Computed values

Calculations on barium scandium titanium oxide (Ba$_{6}$Sc$_{2}$Ti$_{4}$O$_{17}$) (#194) with HSE yield a calculated direct gap E$_{g}$^dir of 4.21 eV and a bandgap calculated with spin–orbit coupling (SOC) of 4.21 eV. With r²SCAN+rVV10, we obtain for rubidium scandium neptunium sulfide (Rb$_{2}$Sc$_{2}$NpS$_{6}$) (#12) an E$_{f}$ of -2.0 eV atom⁻¹. Calculations on B20 RuGe (#198) with r²SCAN yield a rigidity modulus of 89.7 GPa, a Young's modulus E of 232 GPa, a Poisson coefficient of 0.29, a D$_{calc}$ of 10.1 g/cm^3, a bulk modulus (K) of 187 GPa and an A^U of 0.80. With r²SCAN shifted to the HSE06 gap, we obtain for Sr$_{2}$Sn intermetallic (#62) a refractive index n$_{a}$ at 589 nm of 4.10, a real part of the refractive index for E ∥ b at 589 nm of 3.60 and an index of refraction along c at a wavelength of 589 nm of 4.43. Calculations on Ag$_{4}$AlSn intermetallic (#123) with r²SCAN yield an E$_{f}$ of 0.0 eV atom⁻¹. With r²SCAN, we obtain for Y$_{2}$MgZn$_{4}$ intermetallic (#12) an elastic modulus c$_{44}$ of 47.1 GPa, an elastic modulus c$_{55}$ of 33.5 GPa, an elastic modulus c$_{66}$ of 46.4 GPa, an elastic modulus c$_{15}$ of 12.6 GPa, an elastic modulus c$_{25}$ of -14.5 GPa and an elastic modulus c$_{35}$ of 5.8 GPa. With HSE, we obtain for neptunium plutonium oxide (NpPuO$_{4}$) (#166) a calculated direct gap E$_{g}$^dir of 2.88 eV. Calculations on titanium ruthenium phosphide (TiRuP) (#189) with r²SCAN yield a compression modulus of 236 GPa. With r²SCAN, we obtain for magnesium iridium silicide (Mg$_{5}$Ir$_{6}$Si) (#71) a calculated band gap E$_{g}$ of 0.0 eV. Calculations on manganese cobalt boride (MnCoB$_{3}$) (#63) with r²SCAN yield a mean Bader charge on manganese atoms of 1.00 e, a mean Bader charge on cobalt atoms of 0.27 e and a mean Bader charge on boron atoms of -0.42 e. With r²SCAN+rVV10 shifted to the HSE06 gap, we obtain for TlReO$_{2}$F$_{4}$ (#113) a long-wavelength refractive index of 1.82, a clamped-ion dielectric permittivity ε(∞) of 3.31, a n(589 nm) of 1.87, a zero-frequency electronic birefringence Δn(0) of 0.032, a birefringence Δn at 589 nm of 0.039 and a V-number of 24. Calculations on Y$_{2}$InAl$_{2}$ intermetallic (#127) with r²SCAN yield a number of 4d electrons per yttrium atom in filled states of 2.1, an Y 4d-band center vs. E$_{F}$ (occupied states) of -1.63 eV, a number of 5s electrons per indium atom in filled states of 1.0, an In 5s-band center vs. E$_{F}$ (occupied states) of -6.19 eV, a number of 5p electrons per indium atom in filled states of 2.3 and an In 5p-band center vs. E$_{F}$ (occupied states) of -2.56 eV.